Simulation summary

Compound  System  Functional  Remark  Result
organosilicate glass (SiCOH) with one methyl group to three Si (modelled as Si30C10O55H30)  reaction Si-O + CH3OH → Si-OCH3 + H-O of one molecule with one Si-O bond, at one 1.64 Å bond picked as typical, with the attacked Si bonded to 3 O and 1 C, and the leaving O to 2 Si at an angle of 132° to the bond  r2SCAN+rVV10  barely checked against measurements; the glass is a bond-switching model; probably about 0.2 eV too low, to judge by coupled cluster on molecules  E_TS (vs. free gas + empty glass) 1.18 eV; barrier height from the molecule's lowest-energy configuration adjacent to the bond 1.66 eV
p-OSG (SiCOH) with 2 CH3 per 3 Si (cell composition Si27C18O45H54)  reaction Si-CH3 + CH3OH → Si-OCH3 + CH4 of one molecule with one Si-CH3 bond, at one 1.84 Å Si–C linkage selected for a low-energy saddle point, target Si bonded to 3 O and 1 C, leaving C to 3 H and 1 Si, with Si–C–X angles of 110°, 111° and 111°  r2SCAN on r2SCAN+rVV10 geometries  barely checked against measurements; the glass is a bond-switching model; probably about 0.2 eV too low, to judge by coupled cluster on molecules  E_TS (vs. free gas + empty glass) 1.73 eV; barrier height from the molecule's lowest-energy configuration adjacent to the bond 2.03 eV
ZnSnO3 with an amorphous structure  reaction Zn-O + H2 → Zn-H + H-O of one molecule with one Zn-O bond, for one 2.07 Å Zn–O bond chosen for a low-energy transition state, attacked Zn bonded to 4 O, leaving O bonded to 3 Zn and 1 Sn at 97°, 111° and 125° to that bond  PBE0-D3(BJ) on r2SCAN+rVV10 geometries  barely checked against measurements; a learned potential made the glass; probably about 0.2 eV too low, to judge by coupled cluster on molecules; the search is unsure in glasses with a metal; reducing the cations instead may be far more favourable; includes a lasting rearrangement of the glass  E_TS (vs. free gas + empty glass) 0.74 eV
amorphous GaF3  ligand transfer F* + TiCl4 → Cl* + TiFCl3, which hands Cl to a top Ga atom (originally bonded to 5 F), 1.39 nm² cell  ωB97M-V//r2SCAN+rVV10  r2SCAN+rVV10 missed its lab check on barriers; a higher saddle may lie on the way; a lower path may exist; one site of one small amorphous model; the barrier may be largely the molecule's release from another site; the saddle may be that of another motion  energy of the transition state relative to the isolated reactants -1.13 eV; backward barrier from the adsorbed product state 0.06 eV
Si52N56H16 supercell representing Si-rich amorphous SiN:H with 13 at% H  reaction Si-Si + H2 → Si-H + H-Si of one molecule with one Si-Si bond, one site selected for a low-lying transition state, d(Si–Si) = 2.26 Å, attacked Si with 3 N and 1 Si neighbors, leaving Si with 3 N and 1 Si, ∠ at the latter = 96°, 109° and 122° from this bond  r2SCAN on r2SCAN+rVV10 geometries  barely checked against measurements; the glass is a bond-switching model; probably about 0.2 eV too low, to judge by coupled cluster on molecules; a higher saddle may lie on the way  E_TS (vs. free gas + empty glass) 1.94 eV; barrier height from the molecule's lowest-energy configuration adjacent to the bond 1.98 eV
Zn2SiO4 with an amorphous structure  reaction Zn-O + HF → Zn-F + H-O of one molecule with one Zn-O bond, averaged over 2 representative bonds  r2SCAN on r2SCAN+rVV10 geometries  barely checked against measurements; a learned potential made the glass; probably about 0.2 eV too low, to judge by coupled cluster on molecules; the search is unsure in glasses with a metal; many such bonds gave no path; the molecule may have easier ways to react; at some sites the attacked bond doesn't fully break; at some sites a higher saddle may lie on the way  E_TS (vs. free gas + empty glass) 0.88 eV
GeSe with an amorphous structure  reaction Ge-Se + CH3OH → Ge-OCH3 + H-Se of one molecule with one Ge-Se bond, for a representative 2.4 Å Ge–Se bond, attacked Ge coordinated by 2 Se and 2 Ge, leaving Se by 2 Ge, Ge–Se–Ge angle 96°  r2SCAN+rVV10  barely checked against measurements; a learned potential made the glass; probably about 0.2 eV too low, to judge by coupled cluster on molecules  E_TS (vs. free gas + empty glass) 2.36 eV; barrier height from the molecule's lowest-energy configuration adjacent to the bond 3.08 eV
amorphous hydrogenated silicon carbonitride (a-SiCN:H) containing 21 at.% hydrogen (Si46N32C26H28 model)  reaction Si-H + H2 → Si-H + H2 of one molecule with one Si-H bond, minimum from a search over such bonds  rev-vdW-DF2 on r2SCAN+rVV10 geometries  barely checked against measurements; the glass is a bond-switching model; this glass's gap and easiest reactions may be those of defects; probably about 0.2 eV too low, to judge by coupled cluster on molecules  E_TS (vs. free gas + empty glass) 2.11 eV
α-cristobalite SiO2(101) with 4.9 NH2 per nm²  etch step (*O)3SiF + HCl(g) → (*O)2SiClF + *OH (HCl breaking the Si-O back bond), 1.63 nm² cell  HSE06-D3(BJ)//r2SCAN+rVV10 with a CCSD(T) cluster correction  r2SCAN+rVV10 missed its lab check on barriers; the surface is metastable, as it has a lower form  E(TS) − E(separated reactants) 1.27 eV; energy barrier for the reverse reaction 0.47 eV
amorphous GeSe2  reaction Ge-Se + HCl → Ge-Cl + H-Se of one molecule with one Ge-Se bond, mean over 3 typical bonds  PBE0-D3(BJ) on r2SCAN+rVV10 geometries  barely checked against measurements; a learned potential made the glass; probably about 0.2 eV too low, to judge by coupled cluster on molecules  E_TS (vs. free gas + empty glass) 1.11 eV; barrier height from the molecule's lowest-energy configuration adjacent to the bond 1.06 eV
amorphous SiOₓ with x = 1.5 (modelled as Si44O66)  reaction Si-Si + H2 → Si-H + H-Si of one molecule with one Si-Si bond, at one 2.36 Å bond picked for a low transition state and for a low product, with the attacked Si bonded to 2 O and 2 Si, and the leaving Si to 2 O and 2 Si at angles of 100°, 101° and 108° to the bond  PBE0-D3(BJ) on r2SCAN+rVV10 geometries  barely checked against measurements; the glass is a bond-switching model; other bonds change too; probably about 0.2 eV too low, to judge by coupled cluster on molecules; the highest of 2 saddles  E_TS (vs. free gas + empty glass) 1.76 eV; barrier height from the molecule's lowest-energy configuration adjacent to the bond 1.49 eV
hydroxylated (111) surface of bixbyite-type Y2O3, bearing 3.1 bridging OH groups per square nanometre  reaction O-H* + Ti(NMe2)4 → O-Ti(NMe2)3* + HNMe2 (first ligand exchange), slab model with a 1.94 nm² lateral cell  ωB97M-V//r2SCAN+rVV10  r2SCAN+rVV10 missed its lab check on barriers; a higher saddle may lie on the way  apparent activation energy (TS relative to the separated reactants) -1.04 eV; backward barrier from the adsorbed products 1.52 eV
SiOCN (amorphous, 11 at% H, model formula Si40O40N18C10H14)  reaction Si-O + HCl → Si-Cl + H-O of one molecule with one Si-O bond, minimum from a search over such bonds  r2SCAN+rVV10  barely checked against measurements; the glass is a bond-switching model; probably about 0.2 eV too low, to judge by coupled cluster on molecules  E_TS (vs. free gas + empty glass) 0.35 eV
hydroxylated wurtzite ZnO(0001), with 5.6 bridging OH per nm²  reaction OH* + N2H4 → NHNH2* + H2O (surface group's replacement), 1.08 nm² cell  r2SCAN+rVV10  not checked against measurements; the polar slab has an unscreened field; the product isn't quite the equation's  apparent activation energy (TS relative to the separated reactants) -1.31 eV; backward barrier from the adsorbed products 0.07 eV
InGaZnO4 with an amorphous structure  reaction In-O + NH3 → In-NH2 + H-O of one molecule with one In-O bond, for one 2.19 Å In–O linkage taken as typical, its attacked In having 6 bonds to O and its outgoing O bridging 4 In at 108°, 112° and 139° to the linkage  PBE0-D3(BJ) on r2SCAN+rVV10 geometries  barely checked against measurements; a learned potential made the glass; probably about 0.2 eV too low, to judge by coupled cluster on molecules; the search is unsure in glasses with a metal; the attacked bond doesn't fully break  E_TS (vs. free gas + empty glass) 2.12 eV; barrier height from the molecule's lowest-energy configuration adjacent to the bond 0.98 eV
TiO2 with an amorphous structure  reaction Ti-O + H2S → Ti-SH + H-O of one molecule with one Ti-O bond, one representative bond, d(Ti–O) = 2.17 Å, forming ∠Ti–O–Ti = 102° and 112°, attacked Ti bound to 6 O, leaving O to 3 Ti  r2SCAN on r2SCAN+rVV10 geometries  barely checked against measurements; a learned potential made the glass; other bonds change too; probably about 0.2 eV too low, to judge by coupled cluster on molecules; the search is unsure in glasses with a metal; the attacked bond doesn't fully break; includes a lasting rearrangement of the glass  E_TS (vs. free gas + empty glass) 4.14 eV